| crystal | case | method | remark | r(Si-Si) [Å] | d_min(Si–Ti) [Å] | longest Si–Ti bond length [Å] | length of the Si-Hf bond to the adsorbed species [Å] |
|---|---|---|---|---|---|---|---|
| bare (001) surface of C54-TiSi₂ | surface Si atom (bonded to Si and 4 Ti, and to Hf of the adsorbate; 0.2 Å below the adsorbate-free surface's top heavy atom) beside intact adsorbed HfCp(NMe2)3, surface coverage 0.64 nm⁻² | r2SCAN+rVV10 | the thin slab distorts; the surface is metastable, as it has a lower form; partly dissociated, with a bond stretched by over 18%; at best metastable, as a reacted form is lower | 2.43 | 2.49 | 3.03 | 2.71 |